We ran r²SCAN on the Sr$_5$Pd$_2$In (110) surface in I4/mcm (top layer half a plane of Sr$_4$Pd$_2$, then Pd) and found that its surface energy is 0.64 J/m2.
When the (110) surface of GdPt4In in F-43m (ending in half a plane of Pt over GdPt2In) is calculated with r²SCAN, the surface energy is 1.42 J/m2.
We ran r²SCAN on the Cd$_2$ZnO$_3$ (110) surface in Imm2 (top layer half a plane of O, then Cd) and found that its surface energy is 1.24 J/m2.
We ran r2SCAN+rVV10 on the inverse perovskite Ba$_3$PbO (111) surface (top layer half a plane of O, then Ba$_3$Pb) and found that its surface energy is 0.79 J/m2.
When the monoclinic cerium niobate (11$\bar{1}$) surface (top layer O, then Nb) is calculated with r2SCAN+U, the surface energy is 1.21 J/m2.
When the B1 indium monoselenide (100) surface (top layer InSe, then InSe) is calculated with r²SCAN, the surface energy is 0.26 J/m2.
When the LaInO (100) surface in P4/nmm (top layer LaInO, then LaInO) is calculated with r²SCAN, the surface energy is 0.66 J/m2.
When the (011) surface of SrGa2Se4 in Cccm (ending in 2 Se over Ga) is calculated with r2SCAN+rVV10, the surface energy is 0.38 J/m2.
We ran r²SCAN on the (10-11) surface of Ag6CoF12 in R-3 (ending in 2 F over Ag) and found that its surface energy is 0.39 J/m2.
We ran r²SCAN on the (010) surface of Mg2PN3 in Cmc21 (ending in N over Mg2P) and found that its surface energy is 1.64 J/m2.
We ran r²SCAN on the Ca$_2$Sb$_2$O$_2$Se$_3$ (100) surface in C2/m (top layer half a plane of Se, then Ca) and found that its surface energy is 0.31 J/m2.
When the (001) surface of LaPt3Ga4 in P4/mmm (ending in half a plane of La over Pt) is calculated with r²SCAN, the surface energy is 1.31 J/m2.
We ran r²SCAN on the (101) surface of Bi4Ta2O11 in P-1 (ending in 2 O (out of BiO2) over Bi (out of BiO2) and Bi) and found that its surface energy is 0.57 J/m2.
When the ordered Ta$_{0.5}$Nb$_{2.5}$Sb (001) surface in P$\bar{4}$m2 (top layer half a plane of Nb, then Nb$_2$Sb) is calculated with r²SCAN, the surface energy is 2.16 J/m2.
We ran r²SCAN on the La$_2$NiAgZn (100) surface in P2$_1$/m (top layer Zn, then Ag) and found that its surface energy is 0.83 J/m2.
When the La$_3$AgGeS$_7$ (11$\bar{2}$0) surface in P6$_3$ (top layer La, then S) is calculated with r²SCAN, the surface energy is 0.81 J/m2.
We ran r²SCAN on the (201) surface of Hf2Ti2C3 in C2/m (ending in Ti over C) and found that its surface energy is 2.34 J/m2.
We ran r2SCAN+rVV10 on the ordered InTe$_{0.75}$Se$_{0.25}$ (121) surface in P2/c (top layer In$_4$Te$_3$Se, then In$_4$Te$_3$Se) and found that its surface energy is 0.39 J/m2.
We ran r2SCAN+rVV10 on the As$_2$SeS$_2$ (100) surface in P2$_1$/c (top layer S, then As) and found that its surface energy is 0.18 J/m2.
When the sodium iron double molybdate (10$\bar{2}$) surface in C2/c (top layer O, then O) is calculated with r2SCAN+U, the surface energy is 0.33 J/m2.
We ran r²SCAN on the AgZn$_2$InS$_4$ (001) surface in I$\bar{4}$2m (top layer half a plane of Zn, then 2 S) and found that its surface energy is 0.63 J/m2.
We ran r²SCAN on the CaAs$_3$ (100) surface in P$\bar{1}$ (top layer As, then Ca) and found that its surface energy is 0.76 J/m2.
We ran r²SCAN on the Rh$_2$CuGe (100) surface in Fm$\bar{3}$m (top layer half a plane of CuGe, then 2 Rh) and found that its surface energy is 2.16 J/m2.
We ran r2SCAN+rVV10 on the ordered Sc$_2$Te$_{2.5}$Se$_{0.5}$ (20$\bar{1}$) surface in C2/m (top layer half a plane of Te, then 2 Sc) and found that its surface energy is 0.62 J/m2.
When the (20-1) surface of Sc2Nb in C2/m (ending in Sc over Sc and Nb) is calculated with r²SCAN, the surface energy is 1.37 J/m2.
We ran r²SCAN on the (10-11) surface of CaNi3 in R-3m (ending in half a plane of Ca over Ni) and found that its surface energy is 1.44 J/m2.
We ran r²SCAN on the ZnPt$_2$AuO$_6$ (021) surface in Cmmm (top layer 2 O, then O) and found that its surface energy is 0.84 J/m2.
When the Ba$_3$Ge$_2$N$_2$ (100) surface in P2$_1$/m (top layer Ge, then Ba) is calculated with r2SCAN+rVV10, the surface energy is 0.72 J/m2.
We ran r²SCAN on the Chevrel-phase SrMo$_6$S$_8$ (11$\bar{2}$0) surface (top layer S, then S) and found that its surface energy is 0.53 J/m2.
When the (001) surface of HfTi5C5 in C2/m (ending in half a plane of Ti over TiC) is calculated with r²SCAN, the surface energy is 2.59 J/m2.
We ran r²SCAN on the Tm$_2$OS$_2$ (001) surface in P2$_1$/c (top layer S, then S and O) and found that its surface energy is 0.92 J/m2.
We ran r²SCAN on the Ca$_3$LaIr (11$\bar{1}$) surface in C2/m (top layer Ca, then Ca and CaLa) and found that its surface energy is 0.45 J/m2.